DFT results

crystal & system & functional & remark & result \\
\hline
amorphous In-Ga-Zn oxide (In:Ga:Zn = 1:1:2) & O atom (neighbours Zn at 1.95 Å (which has 4 O), Zn at 1.98 Å (5 O), In at 2.16 Å (6 O), Zn at 2.17 Å (5 O); H at 2.28 Å; 2.28 Å from the defect) at interstitial H (charge 0; as H on metal; nearest metals Zn at 1.7 Å, Zn at 2.3 Å, In at 2.7 Å, Ga at 2.7 Å and Zn at 3.0 Å) & HSE06 on r2SCAN geometries & a learned potential made the glass; this form is never the stable one in HSE06 & spin-up minus spin-down s-electron count in the atomic PAW sphere 0.006 electrons; spin-up minus spin-down p occupancy of the atom's PAW sphere 0.153 electrons \\
a-InGaZnO (In:Ga:Zn = 5:1:6) & O atom (bonded to 2 In and 2 Zn; 3.52 Å from the defect) at an O vacancy (charge +2; the missing O was bonded to 3 In and 1 Zn; nearest metals In at 2.4 Å, In at 2.5 Å, Zn at 2.7 Å, In at 2.9 Å and Zn at 3.1 Å) & HSE06 on r2SCAN geometries & such values missed their lab check; a learned potential made the glass & oxygen-17 quadrupolar coupling C_Q 2.91 MHz \\
intermediate in the aqueous cleavage of the Si-C bond of Si(OH)2-CH2 in the ring Si(OH)2CH2(SiH2CH2)2 (a cluster model of SiC or SiCO) by F⁻ & 3 further explicit waters, etchant at 1 mol/L, associative path; at this point: adduct & B3LYP-D4/C-PCM & - & r(Si–C_leaving) 1.888 angstrom; silicon–fluorine distance in the new bond 1.866 angstrom; ∠(new ligand–central atom–leaving group) 90 ° \\
unsupported 6-cation-layer slab model of the rutile (P42/mnm) SnO$_2$ (101) surface & with 1 HF taken up on each face per 27 Å² cell & r2SCAN+rVV10 & not checked against measurements & surface stress component parallel to the 4.75 Å lattice vector (positive = tensile) 1.12 N/m; surface stress perpendicular to the 4.75 Å cell edge (tensile positive) 1.75 N/m; absolute value of the shear surface stress τ$_{xy}$ with x parallel to the 4.75 Å lattice vector 1.40 N/m \\